According to r2SCAN+rVV10, SiAsS<sub>3</sub> [C2/m, no. 12] has a mean Bader atomic volume of silicon of 6.1 Å3, a mean Bader atomic volume of arsenic of 18.2 Å3 and a mean Bader atomic volume of sulfur of 29.1 Å3.
At the r2SCAN level, Rb<sub>2</sub>Pb(SeO<sub>3</sub>)<sub>2</sub> [R-3m, no. 166] shows a mean Bader atomic volume of rubidium of 25.4 Å3, a mean Bader atomic volume of lead of 22.0 Å3, a mean Bader atomic volume of selenium of 17.3 Å3 and a mean Bader atomic volume of oxygen of 17.0 Å3.
According to r2SCAN, CsKSnO3 [Cmcm] has a mean Bader atomic volume of cesium of 35.6 Å3, a mean Bader atomic volume of potassium of 18.6 Å3, a mean Bader atomic volume of tin of 12.2 Å3 and a mean Bader atomic volume of oxygen of 17.5 Å3.
According to r2SCAN, Mg3In4Al [I4/mmm] has a mean Bader atomic volume of magnesium of 8.0 Å3, a mean Bader atomic volume of indium of 33.0 Å3 and a mean Bader atomic volume of aluminum of 22.5 Å3.
According to r2SCAN+rVV10, RbHg<sub>2</sub>InBr<sub>8</sub> [P-1, no. 2] has a mean Bader atomic volume of rubidium of 30.1 Å3, a mean Bader atomic volume of mercury of 23.7 Å3, a mean Bader atomic volume of indium of 15.1 Å3 and a mean Bader atomic volume of bromine of 37.2 Å3.
At the r2SCAN level, Y<sub>4</sub>As<sub>3</sub>S [I4/mmm, no. 139] shows a mean Bader atomic volume of yttrium of 15.5 Å3, a mean Bader atomic volume of arsenic of 33.2 Å3 and a mean Bader atomic volume of sulfur of 28.9 Å3.
According to r2SCAN, LaYNi<sub>2</sub>B<sub>2</sub>N<sub>2</sub> [P4mm, no. 99] has a mean Bader atomic volume of lanthanum of 17.6 Å3, a mean Bader atomic volume of yttrium of 13.6 Å3, a mean Bader atomic volume of nickel of 12.2 Å3, a mean Bader atomic volume of boron of 6.8 Å3 and a mean Bader atomic volume of nitrogen of 14.3 Å3.
At the r2SCAN+rVV10 level, CrMoSe<sub>4</sub> [P-6m2, no. 187] shows a mean Bader atomic volume of chromium of 10.2 Å3, a mean Bader atomic volume of molybdenum of 13.8 Å3 and a mean Bader atomic volume of selenium of 24.9 Å3.
At the r2SCAN level, SrPd<sub>4</sub>Te<sub>2</sub> [P4<sub>2</sub>/mnm, no. 136] shows a mean Bader atomic volume of strontium of 18.3 Å3, a mean Bader atomic volume of palladium of 18.5 Å3 and a mean Bader atomic volume of tellurium of 25.6 Å3.
At the r2SCAN level, Sc<sub>3</sub>RuIn<sub>3</sub>Ge<sub>2</sub> [P-62m, no. 189] shows a mean Bader atomic volume of scandium of 12.5 Å3, a mean Bader atomic volume of ruthenium of 23.2 Å3, a mean Bader atomic volume of indium of 21.2 Å3 and a mean Bader atomic volume of germanium of 27.8 Å3.
According to r2SCAN+rVV10, La2SnAs4 [P-4m2] has a mean Bader atomic volume of lanthanum of 22.0 Å3, a mean Bader atomic volume of tin of 27.7 Å3 and a mean Bader atomic volume of arsenic of 27.7 Å3.
According to r2SCAN+rVV10, Tl<sub>3</sub>Sc<sub>2</sub>PaS<sub>6</sub> [C2/m, no. 12] has a mean Bader atomic volume of thallium of 30.9 Å3, a mean Bader atomic volume of scandium of 10.2 Å3, a mean Bader atomic volume of protactinium of 19.6 Å3 and a mean Bader atomic volume of sulfur of 27.6 Å3.
At the r2SCAN level, RbCuO [I4/mmm] shows a mean Bader atomic volume of rubidium of 27.5 Å3, a mean Bader atomic volume of copper of 21.8 Å3 and a mean Bader atomic volume of oxygen of 15.4 Å3.
According to r2SCAN, CeZnAsO [P4/nmm, no. 129] has a mean Bader atomic volume of cerium of 19.1 Å3, a mean Bader atomic volume of zinc of 14.1 Å3, a mean Bader atomic volume of arsenic of 27.9 Å3 and a mean Bader atomic volume of oxygen of 13.0 Å3.
At the r2SCAN level, NiAgSb<sub>4</sub> [P2<sub>1</sub>/c, no. 14] shows a mean Bader atomic volume of nickel of 14.3 Å3, a mean Bader atomic volume of silver of 20.2 Å3 and a mean Bader atomic volume of antimony of 25.9 Å3.
According to r2SCAN, Ta<sub>4</sub>CSe<sub>5</sub> [C2/m, no. 12] has a mean Bader atomic volume of tantalum of 13.2 Å3, a mean Bader atomic volume of carbon of 11.8 Å3 and a mean Bader atomic volume of selenium of 25.9 Å3.
At the r2SCAN level, WMnPt<sub>4</sub> [P4/mmm, no. 123] shows a mean Bader atomic volume of tungsten of 12.8 Å3, a mean Bader atomic volume of manganese of 9.9 Å3 and a mean Bader atomic volume of platinum of 16.9 Å3.
At the r2SCAN level, Ba<sub>8</sub>In<sub>3</sub> [P-1, no. 2] shows a mean Bader atomic volume of barium of 38.7 Å3 and a mean Bader atomic volume of indium of 67.3 Å3.
At the r2SCAN level, Na<sub>3</sub>Bi(AsO<sub>4</sub>)(BO<sub>3</sub>) [P2<sub>1</sub>/m, no. 11] shows a mean Bader atomic volume of sodium of 9.1 Å3, a mean Bader atomic volume of bismuth of 19.1 Å3, a mean Bader atomic volume of boron of 1.9 Å3, a mean Bader atomic volume of arsenic of 8.0 Å3 and a mean Bader atomic volume of oxygen of 17.7 Å3.
At the r2SCAN level, CaCu4Ge2 [R-3m] shows a mean Bader atomic volume of calcium of 14.3 Å3, a mean Bader atomic volume of copper of 13.0 Å3 and a mean Bader atomic volume of germanium of 22.8 Å3.
According to r2SCAN, Cu<sub>3</sub>Ag [C2/m, no. 12] has a mean Bader atomic volume of copper of 11.9 Å3 and a mean Bader atomic volume of silver of 16.1 Å3.
At the r2SCAN level, Sc<sub>3</sub>Ni<sub>2</sub>Au [P4/mmm, no. 123] shows a mean Bader atomic volume of scandium of 10.9 Å3, a mean Bader atomic volume of nickel of 21.1 Å3 and a mean Bader atomic volume of gold of 26.2 Å3.
At the r2SCAN+U level, NaMnInF<sub>6</sub> [P4<sub>2</sub>nm, no. 102] shows a mean Bader atomic volume of sodium of 7.9 Å3, a mean Bader atomic volume of manganese of 10.2 Å3, a mean Bader atomic volume of indium of 11.3 Å3 and a mean Bader atomic volume of fluorine of 15.8 Å3.
According to r2SCAN, MnInCr<sub>4</sub>S<sub>8</sub> [F-43m, no. 216] has a mean Bader atomic volume of manganese of 14.3 Å3, a mean Bader atomic volume of indium of 19.1 Å3, a mean Bader atomic volume of chromium of 9.9 Å3 and a mean Bader atomic volume of sulfur of 24.1 Å3.